Computed values

compound & symmetry & system & method & remark & result \\
\hline
wurtzite AlN & P6_3mc, #186 & Li atom occupying an Al lattice site, charge 0, spin 1, about Cs symmetry, nucleus: Al with 4 N at 1.87 to 1.89 Å, 1.89 Å from the atom with the most spin & HSE06 & the isotropic part lacks core polarization & principal ²⁷Al hyperfine value (smallest in size) -12.1 MHz; principal ²⁷Al hyperfine value (middle in size) -13.6 MHz; principal ²⁷Al hyperfine value (largest in size) -13.9 MHz \\
ferroelectric o-phase (Pca21) HfO2 (111) layer between two grounded Ru (0001) contacts & - & 6 cation planes thick, hcp Ru strained to fit the film, abrupt single-domain model, polarization counted from cubic fluorite, with 1 O added for each outermost cation at its top interface, at the bottom electrode & LDA on r2SCAN+rVV10 geometries & the same calculation in r2SCAN+rVV10 missed its lab check; includes any change in the interface's bonding & change in the electron barrier on polarization switching (pointing away from the electrode minus toward it) -0.14 eV \\
amorphous SiO2 bearing 4.1 fluorine atoms per square nanometer & - & surface Si atom (bonded to 4 O, and to N of the adsorbate; 3.0 Å below the adsorbate-free surface's top heavy atom) beside intact adsorbed (3-aminopropyl)triethoxysilane, coverage 0.69 per nm² & r2SCAN on r2SCAN+rVV10 geometries & one small patch, and a learned potential made the glass; the surface is metastable, as it has a lower form & Bader charge of Si (ground state) 3.22 e; Bader charge of Si (with the core hole, counting its charge) 3.34 e \\
IrSi & Pnma, #62 & Ge atom occupying a Si lattice site & r2SCAN & - & Bader charge of Ge 0.56 e; magnetic moment of Ge 0 μB; relaxation volume 2.4 Å³; shortest Ge-Ir distance 2.49 Å; shortest Ge-Si distance 2.74 Å \\
vacant oxygen site near the boundary between the HfO2 overlayer and gallium-terminated GaAs(001) & - & 0.4 Å into the amorphous HfO2 from interface 2, the lower cation-terminated (001) face of GaAs against HfO2, at a site bonded to 2 Ga + 1 Hf & HISS & one site in one model; the same calculation in HSE06 missed its lab check & effective correlation energy U (charge 0) 2.10 eV; effective correlation energy U (charge -1) -0.15 eV \\
wurtzite AlN co-doped with Ca (16.7% of cation sites) and Si (16.7% of cation sites) & - & (0001) film at -3% biaxial strain, one quasi-random Al32Ca8Si8N48 cell, lowest unconstrained path found for polarization reversal in 48 formula units & PBEsol & not checked against measurements & switching barrier 68.0 meV per formula unit \\
bare, unpassivated (001) surface of the monoclinic polymorph of HfO2 & - & surface O atom (bonded to 2 Hf, and to Si of the adsorbate; 0.1 Å above the adsorbate-free surface's top heavy atom) beside reacted SiHMe3 (split into C3H9Si (on Hf and O) and H (on Hf)), coverage 0.95 per nm² & r2SCAN on r2SCAN+rVV10 geometries & the surface is metastable, as it has a lower form; other products may be lower & Bader charge of O (ground state) -1.50 e; Bader charge of O (with the core hole, counting its charge) -0.88 e \\
zinc blende ZnS & F-43m, #216 & Ag atom occupying a Zn lattice site adjacent to H in an interstitial position, charge 0, C3v symmetry, atom: the defect's H, with 1 S and 1 Ag as neighbours & r2SCAN & - & bond angle S-H-Ag 180 degrees \\
decomposition of chemisorbed or physisorbed Hf(NH3)F4 to surface-bound Hf(NH2)F4 and H on Hf/N-terminated HfN(100) & - & - & optB88-vdW//rev-vdW-DF2 & the same calculation in rev-vdW-DF2 missed its lab check & activation barrier from the adsorbed reactant 1.08 eV \\
diamond-cubic Ge & - & substitutional Pt dopant, at the measured lattice, charge -1, spin 1/2, about Cs symmetry, nucleus: Ge with 1 Pt at 2.39 Å and 3 Ge at 2.44 to 2.49 Å, 2.39 Å from the atom with the most spin, mean of 2 alike & r2SCAN on HSE06 geometries & sensitive to the k-mesh; rough, as it's sensitive to the k-mesh; the isotropic part lacks core polarization & isotropic ⁷³Ge hyperfine coupling a -54.6 MHz; axial ⁷³Ge hyperfine coupling b (A∥ = a + 2b) -4.92 MHz \\
aqueous reaction of water with the TiO2 model cluster Ti(OH)3-OTi(OH)3 that breaks the Ti–O bond & - & 6 further explicit waters, in pure water, hydrolysis & PBE0-D3(BJ)/SMD//B3LYP-D4 & this method missed its lab check; includes the metal's uptake of water; the metal may hold too few waters; forms with a further bridge, which can be much lower, were left out & Gibbs energy of the reactant complex relative to the separated reactants (25 °C) 7.8 kJ/mol; Gibbs energy of the transition state relative to the separated reactants (Ti-O breaks, 25 °C) 42.2 kJ/mol; Gibbs energy of the product complex relative to the separated reactants (25 °C) 39.5 kJ/mol \\
zircon (ZrSiO4) & - & La atom occupying a Zr lattice site adjacent to H in an interstitial position, in its lowest form at each charge & DD-r2SCAN & the supercell may bias an open shell's anisotropy; not checked against measurements & lowest principal value of the elastic dipole (positive if it expands the crystal) (charge +2, Fermi level at the valence band top) 25.1 eV; middle principal value of the elastic dipole (positive if it expands the crystal) (charge +2, Fermi level at the valence band top) 28.7 eV; highest principal value of the elastic dipole (positive if it expands the crystal) (charge +2, Fermi level at the valence band top) 39.8 eV \\
reaction TiCpCl3* → TiCpCl2* + Cl* on Si/Ti-terminated C54-TiSi2(131) (axes a < b < c) & - & - & harmonic transition-state theory on r2SCAN+rVV10//rev-vdW-DF2 & the same calculation in rev-vdW-DF2 missed its lab check on barriers; the barrier may be too low, as DFT didn't follow the whole path; it probably has a faster way to split & log10 of the forward rate constant in s⁻¹ (200 °C) 12.3; log10 of the forward rate constant in s⁻¹ (300 °C) 12.3; log10 of the forward rate constant in s⁻¹ (400 °C) 12.3; log10 of the backward rate constant in s⁻¹ (300 °C, per site at unit coverages) -1.7; log10 of the reaction probability per collision from the gas (300 °C) 0.0 \\
Ni-site Mg at the [1-10] symmetric tilt Σ3 (111) grain boundary in CsCl-type NiAl & - & one solute atom per 0.57 nm² & r2SCAN & not checked against measurements; the fracture surfaces are metastable & Rice-Wang change in the work of separation per solute atom (negative if embrittling) (solute at its most stable site on either fracture surface) -1.92 eV; change in the work of separation per area (solute at its most stable site on either fracture surface) -0.54 J/m²; free-surface segregation energy from a substitutional site in bulk NiAl (negative if bound) (solute at its most stable site on either fracture surface) -2.24 eV \\
a-InZnO (In:Zn = 2:1) & - & O atom (bonded to 4 In at 2.05 to 2.45 Å), defect-free, quenched sample 3 & r2SCAN & such values missed their lab check; a learned potential made the glass & quadrupole coupling C_Q of ¹⁷O -2.60 MHz; field-gradient asymmetry η 0.83 \\
atomic F adsorbed on Si-terminated MnP-type RhSi(011) (axes b < a < c) precovered with 7.6 F per nm² & - & 1.58 nm² cell & rev-vdW-DF2 & the surface itself rearranges; the layer rearranges into a higher form than its reference, and a lower one may exist; an adsorbed state may be short-lived; the search may have missed a lower arrangement of the layer & shortest bond from adsorbate F to surface Si 1.61 Å \\